DFT results

compound, space group, functional, remark, result
Li2CaGeSe2S2, Fmm2, r²SCAN, -, directionally averaged hole effective mass (harmonic mean) 0.688 m₀
tetragonal CsN3, "P4/mmm, no. 123", r²SCAN, doubtful, directionally averaged hole effective mass (harmonic mean) 2.290 m₀
orthorhombic RuNO2F6, "Cmmm, no. 65", r2SCAN+rVV10, doubtful, directionally averaged hole effective mass (harmonic mean) 5.259 m₀
Cu2AlBSe4, I-4, GGA-PBEsol, -, directionally averaged hole effective mass (harmonic mean) 0.395 m₀; G_Hill 38.22 GPa; Young's modulus E in the Hill approximation 99.80 GPa; elastic constant C11 117.9 GPa; elastic constant C12 66.85 GPa
stannite Ag2ZnSiS4, -, GGA-PBEsol, doubtful: two programs disagree under PBEsol, directionally averaged hole effective mass (harmonic mean) 0.999 m₀
orthorhombic Sn3ZnO4, "Amm2, no. 38", MS0, -, directionally averaged hole effective mass (harmonic mean) 0.702 m₀
rhombohedral Cs2SnHgBr6, "R-3, no. 148", vdW-DF, -, directionally averaged hole effective mass (harmonic mean) 0.539 m₀
cubic Rb2LuInI6, "Fm-3m, no. 225", HLE16, -, directionally averaged hole effective mass (harmonic mean) 0.582 m₀
rhombohedral MgCd3STe3, "R3m, no. 160", PBEsol+U, -, directionally averaged hole effective mass (harmonic mean) 0.188 m₀
HgCd6SeTe6, R3m, r²SCAN, -, directionally averaged hole effective mass (harmonic mean) 0.173 m₀
monoclinic Sr5Se2S2Te, "Cm, no. 8", BEEF-vdW, -, directionally averaged hole effective mass (harmonic mean) 0.506 m₀; mixing energy relative to Sr5Se4Te and Sr5S4Te in the I4/m structure 4.541 meV per atom
triclinic Zn6S2Te3Se, "P1, no. 1", GGA-PBEsol, -, directionally averaged hole effective mass (harmonic mean) 0.255 m₀; G_Hill 27.85 GPa; Young's modulus E in the Hill approximation 72.39 GPa; polycrystalline Poisson's ratio ν (Hill average) 0.300; polycrystalline longitudinal elastic wave velocity v_l 4.269 km s⁻¹
tetragonal Ba2ScTaO6, "P4/mmm, no. 123", TASK, doubtful, directionally averaged hole effective mass (harmonic mean) 0.802 m₀
NaLiSn2Br6, R3, r²SCAN, -, directionally averaged hole effective mass (harmonic mean) 1.133 m₀; G_Hill 4.19 GPa; Young's modulus E in the Hill approximation 10.96 GPa; elastic constant C11 16.75 GPa; elastic constant C12 9.90 GPa
monoclinic BaSrSc2Te6, "Cm, no. 8", optB88-vdW, doubtful, directionally averaged hole effective mass (harmonic mean) 0.617 m₀
monoclinic InGaY4N6, "Cm, no. 8", GGA-PBEsol, -, directionally averaged hole effective mass (harmonic mean) 0.475 m₀; G_Hill 45.40 GPa; Young's modulus E in the Hill approximation 122.2 GPa; polycrystalline Poisson's ratio ν (Hill average) 0.345; polycrystalline longitudinal elastic wave velocity v_l 5.889 km s⁻¹
rhombohedral InGaAl3P5, "R3m, no. 160", GGA-PBEsol, -, directionally averaged hole effective mass (harmonic mean) 0.327 m₀; G_Hill 43.47 GPa; Young's modulus E in the Hill approximation 110.8 GPa; elastic constant C11 146.6 GPa; elastic constant C12 52.09 GPa
trigonal Be2HgZn3Te6, "P3m1, no. 156", MS0, -, directionally averaged hole effective mass (harmonic mean) 0.266 m₀
orthorhombic Ti2N2O, "Cmc21, no. 36", OFR2, doubtful, directionally averaged hole effective mass (harmonic mean) 1.999 m₀
tetragonal Ca2InO3F, "P4/nmm, no. 129", vdW-DF3-opt1, -, directionally averaged hole effective mass (harmonic mean) 0.841 m₀
trigonal Ba3Se2Te, "P-3m1, no. 164", GGA-PBEsol, -, directionally averaged hole effective mass (harmonic mean) 0.482 m₀; G_Hill 20.94 GPa; Young's modulus E in the Hill approximation 52.91 GPa; elastic constant C11 63.42 GPa; elastic constant C12 20.30 GPa
trigonal Si7C5, "P31m, no. 157", TASK, -, directionally averaged hole effective mass (harmonic mean) 0.553 m₀
tetragonal Cs2MnCl5Br, "I4mm, no. 107", r2SCAN+rVV10, doubtful, directionally averaged hole effective mass (harmonic mean) 1.361 m₀
tetragonal Cd2SnSiAs4, "I-4, no. 82", r2SCAN+D3(BJ)-ATM, -, directionally averaged hole effective mass (harmonic mean) 0.124 m₀
orthorhombic Al5P4As, "Imm2, no. 44", r²SCAN, -, directionally averaged hole effective mass (harmonic mean) 0.449 m₀; G_Hill 50.80 GPa; Young's modulus E in the Hill approximation 127.8 GPa; polycrystalline Poisson's ratio ν (Hill average) 0.258; H_V (empirical estimate) 7.670 GPa
InSb2O4Br, P4/mmm, r²SCAN, -, directionally averaged hole effective mass (harmonic mean) 0.758 m₀; median photon energy hν for optical transitions 5.987 eV
K3ScBr6, C2/m, r2SCAN+D3(BJ)-ATM, doubtful, directionally averaged hole effective mass (harmonic mean) 5.208 m₀
tetragonal Sr3Al2O6, "I4/mmm, no. 139", r²SCAN, -, directionally averaged hole effective mass (harmonic mean) 1.093 m₀
trigonal In2Ga6Se7S, "P3m1, no. 156", DFT-LDA, -, directionally averaged hole effective mass (harmonic mean) 0.198 m₀
SrThBr6, C2/m, optB86b-vdW, doubtful, directionally averaged hole effective mass (harmonic mean) 2.403 m₀
B2NP, Pmn21, GFN1-xTB (tight binding), -, directionally averaged hole effective mass (harmonic mean) 0.407 m₀; G_Hill 187.8 GPa; Young's modulus E in the Hill approximation 442.8 GPa; polycrystalline Poisson's ratio ν (Hill average) 0.179; H_V (empirical estimate) 28.36 GPa; polycrystalline longitudinal elastic wave velocity v_l 12.37 km s⁻¹
trigonal CdHgZnSe3, "P3m1, no. 156", r²SCAN, -, directionally averaged hole effective mass (harmonic mean) 0.130 m₀